Simulation summary

r²SCAN+rVV10 gives I-42m Cu2ZnSiTe4(001) on Pm-3m PbTiO3(100) a work of separation of 0.590 J/m², a shortest distance across of 1.95 Å and an interface dipole of 0.520 eV.

r²SCAN+rVV10 gives P21/c SrBiO3(011) on Pn-3m Cu2O(111), fit 2 a work of separation of 1.34 J/m², a shortest distance across of 1.84 Å and an interface dipole of -1.57 eV.

r²SCAN+rVV10 gives Amm2 KNbO3(010) on F-43m GaAs(110) a work of separation of 0.906 J/m², a shortest distance across of 1.98 Å and an interface dipole of -1.08 eV.

r²SCAN+rVV10 gives Fm-3m Pb(111) on C2/m Zn2V2O7(021) (remark: this method failed a lab check: work of separation) a work of separation of 0.510 J/m².

r²SCAN+rVV10 predicts that Ag2F(01-11) (P-3m1)/Cu(110) (Fm-3m), lattice match 4 has a work of separation of 1.92 J/m², a shortest distance across of 2.06 Å and a contact potential of 0.261 eV.

r²SCAN+rVV10 gives Mn5Ge3(10-10) (P63/mcm)/Hf3Si2(110) (P4/mbm) a work of separation of 3.60 J/m², a shortest distance across of 2.61 Å and a contact potential of 0.682 eV.

r²SCAN+rVV10 gives Pt(110) (Fm-3m)/Zr5Te4(100) (I4/m), lattice match 2 a work of separation of 3.68 J/m², a shortest distance across of 2.62 Å and a contact potential of 2.01 eV.

r²SCAN+rVV10 gives P6/mmm TaB2(0001) on P-62m Pd2Si(0001) a work of separation of 4.58 J/m², a shortest distance across of 2.69 Å and a contact potential of 0.338 eV.

r²SCAN+rVV10 predicts that Ca3SnO(110) (Pm-3m)/Ca3BiN(110) (Pm-3m) has a work of separation of 2.20 J/m², a shortest distance across of 2.38 Å and an interface dipole of 0.496 eV.

r²SCAN+rVV10 predicts that KCl(100) (Fm-3m)/Ag2SiO3(001) (P212121), lattice match 2 has a work of separation of 0.520 J/m², a shortest distance across of 2.42 Å and an interface dipole of -0.642 eV.

r²SCAN+rVV10 gives Co2MnGe(100) (Fm-3m)/PdSe2(001) (Pbca) (remark: this method failed a lab check: work of separation) a work of separation of 2.18 J/m².

r²SCAN+rVV10 gives Pt(111) (Fm-3m)/Zr3O(0001) (R-3c) a work of separation of 6.03 J/m², a shortest distance across of 2.53 Å and a contact potential of 1.41 eV.

r²SCAN+rVV10 gives Ta(110) on Al-ended Ti2AlN(0001) (211 MAX structure) a work of separation of 4.07 J/m², a work of adhesion (at most twice the metal's surface energy) of 4.07 J/m², a contact angle of 64.9 degrees and a spacing of 2.24 Å.

r²SCAN+rVV10 predicts that InSb(110) (F-43m)/Cu3NbSe4(110) (P-43m) has a work of separation of 0.585 J/m², a shortest distance across of 2.46 Å and an interface dipole of 0.142 eV.

r²SCAN+rVV10 gives Pm-3m KTaO3(100) on I-42m Cu2CdSnS4(001) a work of separation of 0.556 J/m², a shortest distance across of 1.98 Å and an interface dipole of -2.49 eV.

r²SCAN+rVV10 gives SiO2(101) (P41212)/BN(0001) (P63/mmc) a work of separation of 0.929 J/m², a shortest distance across of 1.49 Å and an interface dipole of 2.39 eV.